{"compound": "intermediate complex on the reactant side of the transition state for the gas-phase insertion InF3 + SiF2 → In(SiF3)F2", "system": "in the singlet electronic state", "method": "ωB97M-V//ωB97X-D3(BJ)", "remark": "not checked against measurements", "enthalpy at 298 K relative to the separated reactants [kJ/mol]": -115.2}
{"compound": "the reactant complex of the gas-phase abstraction Al(CH3CH(CH3)O)(CH3)2 + CF3 → Al(CH3C(CH3)O)(CH3)2 + CHF3", "system": "doublet", "method": "PW6B95-D3(BJ)//ωB97X-D3(BJ)", "remark": "not checked against measurements", "enthalpy at 298 K relative to the separated reactants [kJ/mol]": -14.1}
{"compound": "intermediate of the gas-phase ligand exchange MoHCp(CO)3 + AlCl3 → MoHCl(CO)3 + AlCpCl2", "system": "singlet state, old and new bonds both present", "method": "PW6B95-D3(BJ)//ωB97X-D3(BJ)", "remark": "not checked against measurements", "enthalpy at 298 K relative to the separated reactants [kJ/mol]": 11.2}
{"compound": "reactant complex of the gas-phase ligand exchange Ru(CH2CHCH2)2(cod) + Al(CH3)3 → Ru(CH2CHCH2)(CH3)(cod) + Al(CH2CHCH2)(CH3)2", "system": "singlet; cod: 1,5-cyclooctadiene", "method": "PW6B95-D3(BJ)//ωB97X-D3(BJ)", "remark": "not checked against measurements", "enthalpy at 298 K relative to the separated reactants [kJ/mol]": -35.0}
{"compound": "intermediate of the gas-phase oxidative addition Ru(dmbd)(CO)2 + PH3 → RuH(dmbd)(PH2)(CO)2", "system": "singlet, with both the old and the new bonds; dmbd: 2,3-dimethylbutadiene", "method": "PW6B95-D3(BJ)//ωB97X-D3(BJ)", "remark": "not checked against measurements", "enthalpy at 298 K relative to the separated reactants [kJ/mol]": -66.0}
{"compound": "product complex of the gas-phase protolysis Pt(MeCp)(CH3)3 + CH3C(O)OH → Pt(CH3C(O)O)(CH3)3 + MeCpH", "system": "singlet; MeCpH: 1-methylcyclopentadiene", "method": "PW6B95-D3(BJ)//ωB97X-D3(BJ)", "remark": "not checked against measurements", "enthalpy at 298 K relative to the separated reactants [kJ/mol]": -21.6}
{"compound": "Nb(CH3)3Cl2···O pre-reaction complex for gas-phase abstraction leading to Nb(CH2)(CH3)2Cl2 + OH", "system": "triplet spin state", "method": "r2SCAN-D4//ωB97X-D3(BJ)", "remark": "not checked against measurements", "enthalpy at 298 K relative to the separated reactants [kJ/mol]": -333.4}
{"compound": "product complex of the gas-phase protolysis NbCp(CO)4 + HI → NbI(CO)4 + CpH", "system": "in the singlet electronic state", "method": "PBE0-D3(BJ)//ωB97X-D3(BJ)", "remark": "not checked against measurements", "enthalpy at 298 K relative to the separated reactants [kJ/mol]": -0.2}
{"compound": "pre-reaction complex of the gas-phase protolysis SiH2IOH + H2O → SiH2(OH)2 + HI", "system": "in the singlet electronic state", "method": "r2SCAN-D4//ωB97X-D3(BJ)", "remark": "not checked against measurements", "enthalpy at 298 K relative to the separated reactants [kJ/mol]": -31.2}
{"compound": "gas-phase HfH3Cl···BH3 adduct formed prior to ligand exchange to HfH4 and BH2Cl", "system": "in the singlet electronic state", "method": "PBE0-D3(BJ)//ωB97X-D3(BJ)", "remark": "not checked against measurements", "enthalpy at 298 K relative to the separated reactants [kJ/mol]": -255.7}
{"compound": "reactant complex of the gas-phase abstraction Cu(hfac)(vtms) + H → Cu(Si(CH2)(CH3)2(CHCH2))(hfac) + H2", "system": "doublet; hfac: hexafluoroacetylacetonate, vtms: vinyltrimethylsilane, SiC5H12", "method": "PW6B95-D3(BJ)//ωB97X-D3(BJ)", "remark": "not checked against measurements", "enthalpy at 298 K relative to the separated reactants [kJ/mol]": -53.2}
{"compound": "reactant complex of the gas-phase ligand exchange Sb(N(CH3)2)3 + BH3 → SbH(N(CH3)2)2 + BH2N(CH3)2", "system": "in the singlet electronic state", "method": "PBE0-D3(BJ)//ωB97X-D3(BJ)", "remark": "not checked against measurements", "enthalpy at 298 K relative to the separated reactants [kJ/mol]": -163.6}
{"compound": "reactant complex (RC) for InCl3 + (CH3)2NNH2 → In(CH3N(CH3)NH)Cl2 + HCl (protolysis, gas phase)", "system": "in the singlet electronic state", "method": "PW6B95-D3(BJ)//ωB97X-D3(BJ)", "remark": "not checked against measurements", "enthalpy at 298 K relative to the separated reactants [kJ/mol]": -133.8}
{"compound": "the reactant complex of the gas-phase oxidative addition MoBr4 + H2O → MoH(OH)Br4", "system": "triplet", "method": "ωB97M-V//ωB97X-D3(BJ)", "remark": "not checked against measurements", "enthalpy at 298 K relative to the separated reactants [kJ/mol]": -60.1}
{"compound": "the reactant complex of the gas-phase silylation WOF4 + SiH2Cl2 → WO(SiHCl2)F3 + HF", "system": "singlet", "method": "ωB97M-V//ωB97X-D3(BJ)", "remark": "not checked against measurements", "enthalpy at 298 K relative to the separated reactants [kJ/mol]": -29.2}
{"compound": "the reactant complex of the gas-phase oxygen transfer Cu(acac) + N2O → CuO(acac) + N2", "system": "singlet; acac: acetylacetonate", "method": "PBE0-D3(BJ)//ωB97X-D3(BJ)", "remark": "not checked against measurements", "enthalpy at 298 K relative to the separated reactants [kJ/mol]": -70.0}
{"compound": "gas-phase Ni(CH3)Cl···Al(CH3)3 adduct formed prior to ligand exchange to Ni(CH3)2 and Al(CH3)2Cl", "system": "triplet spin state", "method": "r2SCAN-D4//ωB97X-D3(BJ)", "remark": "not checked against measurements", "enthalpy at 298 K relative to the separated reactants [kJ/mol]": -142.0}
{"compound": "precursor complex for gas-phase protolysis, Ta(N(CH3)2)5 + CH3OH → Ta(N(CH3)2)4(CH3O) + HN(CH3)2", "system": "in the singlet electronic state", "method": "r2SCAN-D4//ωB97X-D3(BJ)", "remark": "not checked against measurements", "enthalpy at 298 K relative to the separated reactants [kJ/mol]": -32.2}
{"compound": "product complex of the gas-phase ligand exchange Ru(Me-amd)2(CO)2 + SiH(CH3)3 → RuH(Me-amd)(CO)2 + Si(CH3)3(N(C(CH3)(NCH3))(CH3))", "system": "singlet; Me-amd: N,N'-dimethylacetamidinate", "method": "r2SCAN-D4//ωB97X-D3(BJ)", "remark": "not checked against measurements", "enthalpy at 298 K relative to the separated reactants [kJ/mol]": -60.1}
{"compound": "product complex of the gas-phase abstraction Ru(acac)3 + OH → Ru(CH3C(O)CHC(CH2)O)(acac)2 + H2O", "system": "triplet; acac: acetylacetonate", "method": "ωB97M-V//ωB97X-D3(BJ)", "remark": "not checked against measurements", "enthalpy at 298 K relative to the separated reactants [kJ/mol]": -131.5}
{"compound": "product complex of the gas-phase silylation NbH3Cp2 + SiH4 → NbH3(SiH3)Cp + CpH", "system": "in the singlet electronic state", "method": "PW6B95-D3(BJ)//ωB97X-D3(BJ)", "remark": "not checked against measurements", "enthalpy at 298 K relative to the separated reactants [kJ/mol]": 53.4}
{"compound": "prereactive complex in the gas-phase abstraction reaction of RhH(CO)4 with CF3 forming Rh(CO)4 and CHF3", "system": "calculated as a doublet", "method": "r2SCAN-D4//ωB97X-D3(BJ)", "remark": "not checked against measurements", "enthalpy at 298 K relative to the separated reactants [kJ/mol]": -3.3}
{"compound": "product complex for the gas-phase ligand-exchange reaction IrCl3 + SiH(CH3)3 → IrHCl2 + SiCl(CH3)3", "system": "triplet spin state", "method": "ωB97M-V//ωB97X-D3(BJ)", "remark": "not checked against measurements; strong spin-orbit coupling is left out", "enthalpy at 298 K relative to the separated reactants [kJ/mol]": -182.8}
{"compound": "intermediate of the gas-phase ligand exchange Ir(acac)(CO)2 + TiCl4 → IrCl(CO)2 + Ti(acac)Cl3", "system": "singlet, with both the old and the new bonds; acac: acetylacetonate", "method": "ωB97M-V//ωB97X-D3(BJ)", "remark": "not checked against measurements", "enthalpy at 298 K relative to the separated reactants [kJ/mol]": -53.2}